First-principles data

| Formula | Case | Functional | Remark | Result |
|---|---|---|---|---|
| Hf(OiPr)4 adsorbed on amorphous SiO2 with 4.1 Si-CH3 per nm² | coverage 0.34 per nm², intact | r2SCAN+rVV10 | one small patch, and a learned potential made the glass; at best metastable, as a reacted form is lower in r2SCAN+rVV10 | E<sub>def</sub>,surf 0.03 eV; energy cost of distorting the adsorbate from its free geometry to its adsorbed geometry 0.17 eV; interaction energy of adsorbate and substrate frozen in their adsorbed geometries -1.15 eV; nonlocal vdW term of the adsorption energy -0.80 eV |
| NH<sub>3</sub> on the 2×1 Si(100) surface, each dimer half NH<sub>2</sub>- and half H-terminated, with the NH<sub>2</sub> ends all on one side of the row | coverage 0.85 per nm², intact | r2SCAN+rVV10 | - | E<sub>def</sub>,surf 0.04 eV; energy cost of distorting the adsorbate from its free geometry to its adsorbed geometry 0.00 eV; interaction energy of adsorbate and substrate frozen in their adsorbed geometries -0.45 eV; nonlocal vdW term of the adsorption energy -0.09 eV; ZPE change on adsorption 0.07 eV; highest harmonic wavenumber of the adsorbate 3587 1/cm |
| CH<sub>3</sub>F/fluorinated m-HfO<sub>2</sub>(-111) (18.3 F nm⁻²) | coverage 0.76 per nm², intact | r2SCAN+rVV10 | the surface is metastable, as it has a lower form; a bond of the surface opens | E<sub>def</sub>,surf 0.33 eV; energy cost of distorting the adsorbate from its free geometry to its adsorbed geometry 0.05 eV; interaction energy of adsorbate and substrate frozen in their adsorbed geometries -1.11 eV; nonlocal vdW term of the adsorption energy -0.21 eV; ZPE change on adsorption 0.06 eV; highest harmonic wavenumber of the adsorbate 3199 1/cm |
| 1,3-dimethylimidazol-2-ylidene adsorbed on bare TiN(100) | coverage 0.86 per nm², intact | r2SCAN+rVV10 | - | E<sub>def</sub>,surf 0.21 eV; energy cost of distorting the adsorbate from its free geometry to its adsorbed geometry 0.11 eV; interaction energy of adsorbate and substrate frozen in their adsorbed geometries -1.91 eV; nonlocal vdW term of the adsorption energy -0.49 eV |
| Ti(OMe)4 adsorbed on amorphous Al2O3 with 7.2 OH per nm² | coverage 0.90 per nm², intact | r2SCAN+rVV10 | one small patch, and a learned potential made the glass; the surface is metastable, as it has a lower form | E<sub>def</sub>,surf 0.82 eV; energy cost of distorting the adsorbate from its free geometry to its adsorbed geometry 0.77 eV; interaction energy of adsorbate and substrate frozen in their adsorbed geometries -3.56 eV; nonlocal vdW term of the adsorption energy -0.68 eV |
| RuO<sub>4</sub> on the bare ruthenium (0001) surface | coverage 0.99 per nm², intact | r2SCAN+rVV10 | partly dissociated, with a bond stretched by over 18%; at best metastable, as a reacted form is lower in r2SCAN+rVV10 | E<sub>def</sub>,surf 0.44 eV; energy cost of distorting the adsorbate from its free geometry to its adsorbed geometry 8.43 eV; interaction energy of adsorbate and substrate frozen in their adsorbed geometries -14.14 eV; nonlocal vdW term of the adsorption energy -0.59 eV; ZPE change on adsorption -0.04 eV; highest harmonic wavenumber of the adsorbate 948 1/cm |
| Hf(NMe2)4 adsorbed on β-Si3N4(0001) with 6.0 OH and 6.0 NH per nm² | coverage 0.67 per nm², intact | r2SCAN+rVV10 | the surface is metastable, as it has a lower form; at best metastable, as a reacted form is lower in r2SCAN+rVV10 | E<sub>def</sub>,surf 0.52 eV; energy cost of distorting the adsorbate from its free geometry to its adsorbed geometry 0.20 eV; interaction energy of adsorbate and substrate frozen in their adsorbed geometries -1.76 eV; nonlocal vdW term of the adsorption energy -0.66 eV |
| HfI4 adsorbed on Mo(110), with half a layer of O in threefold hollows (2×1) | coverage 0.89 per nm², intact | r2SCAN+rVV10 | - | E<sub>def</sub>,surf 0.95 eV; energy cost of distorting the adsorbate from its free geometry to its adsorbed geometry 2.43 eV; interaction energy of adsorbate and substrate frozen in their adsorbed geometries -7.25 eV; nonlocal vdW term of the adsorption energy -1.13 eV; ZPE change on adsorption 0.02 eV; highest harmonic wavenumber of the adsorbate 197 1/cm |